DFT results

With HSE06//r2SCAN+rVV10, we obtain for the reaction HCl(g) → HCl(surface, split or whole) on hydroxylated MgO(111), with 13.1 bridging OH per nm², after adsorbing 8.7 HCl per nm² (0.92 nm² cell) (remark: not checked against measurements; a rebuilt layer, which a real surface needn't reach) an avg. reaction energy, zero to current coverage of -0.60 eV and a mean energy of reaction for raising the coverage from 6.6 per nm² to this value of -0.41 eV.